DFT results

- BiSbSe2Te, sheet, +4% uniaxial strain along a shortest lattice vector, other dimensions held: HSE06 hybrid DFT (remark: doubtful) electron affinity 4.93 eV
- SrYZnTaO₆ (F4̄3m): MACE-MPA-0 (machine-learned potential) (remark: without LO-TO splitting) highest zone-center phonon 855 cm-1
- In₂AlAs₂Sb (P3m1): PET-MAD-S 1.6 (machine-learned potential) formation energy -0.35 eV/atom
- Heusler TiFe₂Sn (Fm3̄m), under biaxial strain of -1.6% in the (001) plane: r2SCAN meta-GGA (remark: without LO-TO splitting) highest zone-center phonon 293 cm-1